Computed values

formula, case, theory, remark, C_Q(¹⁷O) [MHz]
amorphous InGaZnO4 (cooled at 270 K/ps), "O atom (bonded to 2 In and 2 Zn; 3.25 Å from the defect) at an O vacancy holding two H (charge +2; as one H on metal and a hydroxyl; the missing O was bonded to 2 In and 2 Zn; nearest metals Zn at 1.7 Å, Zn at 1.9 Å, In at 2.9 Å, In at 3.4 Å and Ga at 3.5 Å)", LAK on r2SCAN geometries, such values missed their lab check; a learned potential made the glass; includes a lasting rearrangement of the glass, -0.83